First-principles data

Compound & Symmetry & System & Functional & Remark & Specific surface energy [J/m²] \\
\hline
intermetallic BaPt$_{3}$ & R$\bar{3}$m, rhombohedral & (11$\bar{2}$0)-oriented surface, 6.8 Å thick film & HSE06 & doubtful: it includes the strain energy of another functional's geometry & 1.32 \\